DFT results

| Formula | Symmetry | Case | Method | Volume [Å3/atom] |
|---|---|---|---|---|
| LaCu4In | F-43m | -2% biaxial strain in the (001) plane | r2SCAN+D3(BJ) | 16.0 |